First-principles data

According to DFT-r2SCAN, SrNi₂Si₃ (Cmcm) has a width of hyperbolic range of 0.00 eV and a mean interband ε2 from 800 to 2500 nm of 39.